Calculated properties

Calculations on near-interface C_O plus H in an a-Al2O3/a-InGa3Zn2O8 stack (1.0 Å into the a-InGa3Zn2O8 from interface 1) with r2SCAN (remark: one site in one model; shallow levels aren't counted; the passivant doesn't stay bonded at the defect; includes a wider rearrangement of the stack; its depth differs with its charge) yield a q for E_VBM ≤ EF ≤ E_CBM in a-InGa3Zn2O8 of 7 e.